Computed values

Sc4As3Se in Pm-3m by r2SCAN meta-GGA -> dimensionless electron–phonon coupling λel-ph 0.180, 300 K electron mean free path 13.61 nm
B19 MoIr in #51 by r2SCAN meta-GGA -> dimensionless electron–phonon coupling λel-ph 0.540, 300 K electron mean free path 7.092 nm
ZrNbVW in F-43m, on the lattice of TiNbVW by r2SCAN meta-GGA -> dimensionless electron–phonon coupling λel-ph 1.168, 300 K electron mean free path 2.196 nm
Y2ZnAl in Fm-3m by DFT (PBEsol) (remark: doubtful: two programs disagree under PBEsol) -> dimensionless electron–phonon coupling λel-ph 0.259